When wurtzite AlN with Si on 6.25% of the cation sites and compensating vacancies on 2.08% of the cation sites ((0001) film at +2% biaxial strain, one quasi-random Al44Si3N48 cell, single domain) is calculated with r²SCAN+rVV10 (remark: not checked against measurements), the stiffness tensor element c11 is 360 GPa, the stiffness tensor element c12 is 107 GPa, the stiffness tensor element c13 is 102 GPa, the stiffness tensor element c33 is 316 GPa and the stiffness tensor element c44 is 126 GPa.
We ran r²SCAN+rVV10 on wurtzite AlN doped with 4.17% Sc on the cation sites (fully relaxed, single Al46Sc2N48 SQS, single domain) and found that its stiffness tensor element c11 is 393 GPa, its stiffness tensor element c12 is 142 GPa, its stiffness tensor element c13 is 113 GPa, its stiffness tensor element c33 is 358 GPa and its stiffness tensor element c44 is 118 GPa.
We ran LDA on Hf0.5Zr0.5O2:Ca (Pca2₁, 3.12% cation-site substitution, 1.56% of O sites vacant for charge balance) (zero stress, single Zr16Hf15CaO63 SQS, single domain, axis 1 ∥ long axis, axis 3 ∥ P (fluorite reference)) (remark: not checked against measurements) and found that its stiffness tensor element c11 is 397 GPa, its stiffness tensor element c22 is 391 GPa, its stiffness tensor element c33 is 384 GPa, its stiffness tensor element c23 is 135 GPa, its stiffness tensor element c13 is 135 GPa and its stiffness tensor element c12 is 166 GPa.
We ran LDA on w-AlN:(Mg,O) with Mg substituting 4.17% of cations and O substituting 4.17% of anions (fully relaxed, single Al46Mg2N46O2 SQS, single domain) (remark: not checked against measurements) and found that its stiffness tensor element c11 is 382 GPa, its stiffness tensor element c12 is 142 GPa, its stiffness tensor element c13 is 113 GPa, its stiffness tensor element c33 is 351 GPa and its stiffness tensor element c44 is 112 GPa.